DFT-HSE06 run on LiBeSb (space group F-43m) finished: calculated minimum direct band gap = 2.63 eV
DFT-r2SCAN run on half-Heusler LiInSn (space group F-43m) finished: mass density = 5.25 g/cm^3, formation energy with respect to competing phases = -51 meV per atom, atomisation energy per atom = 2.70 eV/atom
DFT-r2SCAN run on K2NiSb2 (space group Cmcm) finished: atomic volume = 31 Å^3/atom
r2SCAN+U run on CoFe2CrO6 (space group R3) finished: atomic volume = 10 Å^3/atom
r2SCAN+rVV10 run on PaNS (space group P213), spin-paired calculation finished: formation enthalpy = -2.0 eV/atom
DFT-HSE06 run on PbZnF4 (space group I41/a) finished: calculated minimum direct band gap = 5.98 eV
mBJ run on RbIrO2 (space group R-3m) finished: calculated offset of the smallest direct gap above Eg from the modified Becke–Johnson (mBJ) potential = 0.34 eV
r2SCAN+U run on Mn2CrO6 (space group P1) finished: magnetization M = 0.0 μB/atom
DFT-HSE06 run on ClF (space group P21/c) finished: calculated minimum direct band gap = 3.81 eV
DFT-r2SCAN run on NbMnB (space group Cmcm) finished: atomic volume = 12 Å^3/atom
DFT-r2SCAN run on NaAlSi2O6 (space group P2) finished: calculated band-gap energy = 5.4 eV
DFT-HSE06 run on BaCaSi2O6 (space group C2/c) finished: calculated band-gap energy = 6.7 eV
DFT-HSE06 run on Lu3Ga3Al2O12 (space group Ia-3d) finished: formation enthalpy = -2.9 eV/atom
r2SCAN+rVV10 run on Bi2CdO6 (space group P-31m) finished: formation enthalpy = -0.9 eV/atom
DFT-r2SCAN run on RbK2GdV2O8 (space group P-3m1) finished: mass density = 3.86 g/cm^3, formation energy with respect to competing phases = 2 meV per atom, atomisation energy per atom = 5.53 eV/atom
DFT-r2SCAN run on RbB6H (space group Pm-3m) finished: formation enthalpy = 0.4 eV/atom